Calculated properties

AlN, H interstitial defect next to a N vacancy defect, charge -1, spin 1/2, about C1 symmetry, nucleus: Al with 3 N at 1.90 to 1.94 Å, 3.07 Å from the atom with the most spin; HSE06 (remark: the isotropic part lacks core polarization); ²⁷Al principal hyperfine constant Aii (smallest in magnitude): 180 MHz; principal ²⁷Al hyperfine coupling of second-largest magnitude: 184 MHz; largest-magnitude principal value of the ²⁷Al hyperfine tensor: 231 MHz
corundum (Al₂O₃), Al vacancy defect, charge -1, spin 1, about C1 symmetry, nucleus: Al with 6 O at 1.84 to 1.99 Å, 1.87 Å from the atom with the most spin, mean of 2 alike; HSE06 (remark: the isotropic part lacks core polarization); ²⁷Al principal hyperfine constant Aii (smallest in magnitude): -8.61 MHz; principal ²⁷Al hyperfine coupling of second-largest magnitude: -10.4 MHz; largest-magnitude principal value of the ²⁷Al hyperfine tensor: -10.7 MHz